Simulation summary

formula & theory & remark & calculated Tauc bandgap E$_g$ [eV] & refractive index (633 nm) \\
\hline
SiBO$_x$N$_y$ glass (Si:B = 62:38, O:N = 80:20) & r2SCAN with HSE06's shift & a learned potential made the glass & 5.93 & 1.568 \\